Calculated properties

formula	space group	system	theory	result
KMg7	P-6m2, #187	-	r²SCAN	electronic DOS in a window of about ±0.2 eV centered on the Fermi energy 0.447 states/eV per atom
RhCo	P3m1, #156	+1.2% equibiaxial strain in (0001)	MACE-MPA-0 (machine-learned potential)	average volume per atom 13 Å³ per atom
HFeSe2	Pnnm, #58	+1.6% equibiaxial strain in (001)	PW91	net magnetization 0.3 μB per atom
CuGaO2	R3m, #160	-	PBE	electronic DOS in a window of about ±0.2 eV centered on the Fermi energy 0.357 states/eV per atom
La2MoFeGe2	P-4m2, #115	-	PBE	electronic DOS in a window of about ±0.2 eV centered on the Fermi energy 1.031 states/eV per atom; degree of spin polarisation around EF -20.62 %; maximum atom-resolved spin moment 2.354 μ_B
InGa2Sb3	Imm2, #44	-	PET-MAD-S 1.6 (machine-learned potential)	lowest zone-centre optic mode frequency (negative when imaginary) 50.34 cm^-1
PtRu5	P-3m1	-	PBEsol	crystallographic density Dx 14.21 g/cc; average nearest-neighbor distance 2.630 Å; unit-cell edge length a 2.678 Å; length of lattice vector c 13.18 Å; mean distance d_avg of the 12 nearest atoms from the Ru site 2.674 Å
MgZnGe2O6	R3	on the lattice of MgZnSn2O6	r²SCAN	mh* (harmonic average over directions) 1.947 m₀; GH 36.98 GPa; VRH Young's modulus 76.95 GPa; single-crystal elastic constant C11 198.6 GPa; single-crystal elastic constant C12 71.96 GPa